First-principles data

Within r2SCAN meta-GGA, an O atom (bonded to 2 In and 2 Ga; 2.95 Å from the defect) at an O vacancy holding one H (charge +1; as H on metal; the missing O was bonded to 3 In; nearest metals In at 1.9 Å, In at 2.1 Å, In at 2.1 Å, Zn at 3.2 Å and Zn at 3.4 Å) in low-density amorphous structure of InGaZnO4 at 4.75 grams per cubic centimetre (remark: such values missed their lab check; a learned potential made the glass) is found to have a quadrupole coupling C_Q of ¹⁷O of 1.91 MHz and a field-gradient asymmetry η of 0.88.